Compound & Space group & Functional & Calculated electronic band gap [eV] \\
\hline
Ba4HfAs4 & P-43n & r²SCAN+rVV10 & 1.4 \\